Computed values

orthorhombic SrCaAgTe<sub>3</sub> [Cmcm, no. 63] | r2SCAN+rVV10 | reflectance at 450 nm: 21 % | reflectance at 550 nm: 13 % | reflectance at 633 nm: 9 % | reflectance at 650 nm: 8 %